With r2SCAN, we obtain for Al substituting for Co in Ir3Co [P-6m2] (1 in 9) a density of states within about 0.4 eV of the Fermi level of 0.968 states/eV per atom, a spin polarisation near the Fermi level of -0.40 %, a net spin moment of the cell of 18.84 μB and a largest spin moment on one atom of 2.087 μB.

With r2SCAN, we obtain for Hf4Ir4Co2Ni2Al3Ga [Fmm2, orthorhombic] a density of states within about 0.4 eV of the Fermi level of 0.409 states/eV per atom, a spin polarisation near the Fermi level of 27.29 % and a largest spin moment on one atom of 1.402 μB.